Computed values

With RPBE//rev-vdW-DF2, we obtain for the surface reaction MoF$_5$(ads) + Si(CH$_3$)$_3$(ads) → MoF$_4$(ads) + SiF(CH$_3$)$_3$(ads) on Mo(110) (remark: this method puts whole depositions too far uphill) a reaction energy (each species adsorbed separately) of -0.50 eV. Calculations on the reaction BuSH → SBu* + H* (by S-H scission, on the surface's metal atoms; BuSH = butanethiol) on (2×2)-O/Ru(0001) with 1/4 ML of O at hcp sites (simulation cell cross-section 1.01 nm²) with optB88-vdW//r²SCAN+rVV10 (remark: not checked against measurements) yield a reaction energy (from the separated reactants to the adsorbed products, with the surface annealed) of -2.12 eV.